We ran r2SCAN meta-GGA on Ca3N6Sc2Ta (C2/m) and found that its plasma energy ħω_p is 2.58 eV, its rms Fermi velocity ⟨v_F²⟩^(1/2) is 2.84 ×10⁵ m/s, its electrical resistivity times electron MFP is 22.7 ×10⁻¹⁶ Ω m², its lowest Drude plasma frequency is 2.30 eV, its max. plasma freq. is 2.71 eV and its resistivity scaling figure of merit ρλ for the best axis is 20.8 ×10⁻¹⁶ Ω m². We ran r2SCAN+U on CrGaO4Zn (Imma) and found that its net magnetic moment μ is 0.00 μ_B/atom. When FeIr9Ti2 (P4/mmm) is calculated with r2SCAN meta-GGA, the Fe-site μ_spin magnitude (incl. SOC) is 3.22 μ_B and the net spin moment μ_S from a spin-orbit calculation is 3.23 μB per formula unit. When BaAg2Sn2 (I4/mmm) is calculated with r2SCAN meta-GGA, the Fermi-level DOS including spin-orbit effects is 0.35 per eV per atom.